Computed values

PET-MAD-S 1.6 (machine-learned potential) predicts that the V_{Ga}[0] defect (next to 1 As and 3 P) in Ga5NP2As2 (Imm2, #44) (vs. pure elements, 30 atoms/cell) has a defect formation energy of 3.08 eV.